{"formula": "GeSi2", "sg": "C2/c", "xc": "PBE", "volume per atom [Å^3/atom]": 21.5}
{"formula": "(10-11) hexagonal-diamond Ge surface", "sg": "P63/mmc", "case": "10.7 Å slab, dangling bonds saturated with H", "xc": "PW91", "electron affinity (EA) [eV]": 3.86}